{"compound": "intermetallic Tm2CuAl", "space_group": "P4/mmm", "method": "DFT-r2SCAN", "cell volume per atom [Å3/atom]": 20.9}
{"compound": "thallium iridium oxide Tl2Ir2O7", "space_group": "Imma", "system": "(121) surface plane", "method": "DFT-r2SCAN", "γ_surf [J/m2]": 1.16}
{"compound": "H4Si2C2OF2", "space_group": "Imm2", "method": "G0W0 with the Bethe-Salpeter equation (from r²SCAN)", "calculated E_g^opt (G0W0+BSE) [eV]": 7.37, "lowest zero-momentum exciton energy E_X (G0W0/BSE) [eV]": 7.37, "calculated exciton binding energy included in the optical gap [eV]": 0.97}
{"compound": "CuGa2O2(PO4)", "space_group": "C2/c", "system": "gap: HSE06, wavelength: 589, thickness: 500", "method": "r²SCAN with independent particles and HSE06's gap", "spread in the absorption edge across light polarizations [eV]": 0.88, "optical absorption coefficient α at 589 nm [per μm]": 0.00, "photovoltaic efficiency limit for an absorber thickness of 500 nm [%]": 0.0, "high-frequency dielectric constant ε_∞ in the independent-particle approximation": 2.33, "Abbe number": 33.4}
{"compound": "Y4Al4O11", "space_group": "P1", "system": "(001) surface", "method": "DFT-r2SCAN", "remark": "may be polar", "γ_surf [J/m2]": 1.79}
{"compound": "intermetallic Pt2AuAl", "space_group": "Pmma", "system": "(001) surface plane", "method": "DFT-r2SCAN", "DFT-r2SCAN adsorption energy of atomic fluorine [eV]": 0.71}
{"compound": "sodium hafnium nitride NaHf2N3", "space_group": "P63/mmc", "system": "(0001) surface plane", "method": "DFT-r2SCAN", "remark": "may be polar", "γ_surf [J/m2]": 2.03}
{"compound": "lanthanum palladium silicide La2Pd5Si2", "space_group": "P4/mmm", "system": "(001) surface plane", "method": "DFT-r2SCAN", "work function φ [eV]": 2.45}
{"compound": "CsLu2CuTeSe3", "space_group": "Cmcm", "system": "neutral Te vacancy, Te-rich", "method": "r²SCAN+rVV10", "E_f [eV]": 2.35}
{"compound": "scandium vanadium oxide ScV2O4", "space_group": "P3121", "method": "DFT-r2SCAN", "cell volume per atom [Å3/atom]": 10.9}
{"compound": "LiAgCdGeS4", "space_group": "I-4", "method": "DFT-r2SCAN", "G-modulus [GPa]": 18, "E-modulus [GPa]": 47}
{"compound": "TiGe2O6", "space_group": "Pbcn", "method": "DFT-r2SCAN", "magnetic moment per atom [μB per atom]": 0.00}